Simulation summary

LDA run on HISTi [R3m, #160] finished: E_f = -1.09 eV atom⁻¹